Calculated properties

Within SevenNet-l3i5+D3(BJ) (machine-learned potential), a neutral Li interstitial defect in trigonal ordered In0.5Al0.5N (space group P3m1) (36-atom cell, μi = μi(pure element)) is found to have a formation energy of -0.08 eV.

Within RPBE, a neutral O interstitial in zinc-blende CdSe (space group F-43m) (32-atom cell, Cd-rich) (remark: doubtful: it includes the strain energy of another functional's geometry) is found to have a formation energy of 0.49 eV.